Simulation summary

Within G₀W₀@r2SCAN + r2SCAN relaxation energies, a calcium atom occupying a carbon lattice site (Ca_C) in 4H-SiC (2b site, CN = 4 (Si), d_avg = 1.88 Å) (remark: the host's gap may be too narrow; not converged with the cell's size; not checked against measurements) is found to have a trap level E_t − E_v (+2/+1) of 1.72 eV, a trap level E_t − E_v (+1/0) of 2.21 eV and a trap level E_t − E_v (0/−1) of 2.58 eV.
Within r2SCAN+rVV10, Zn on B's site in free-standing monolayer h-BN (remark: such values missed their lab check) is found to have a trap level E_t − E_v (+1/0) of -0.43 eV, an ε(+1/0) vs. vacuum of -6.47 eV, a trap level E_t − E_v (0/−1) of 1.56 eV and an ε(0/-1) vs. vacuum of -4.48 eV.